{"compound": "Hf at the (10-12)[1-210] symmetric tilt grain boundary in hcp Ru", "system": "one solute atom per 0.69 nm²", "method": "DFT (r2SCAN)", "remark": "this method missed its lab check", "E_seg at the most favorable segregation site, relative to a substitutional site in bulk Ru (negative if bound) [eV]": -0.87}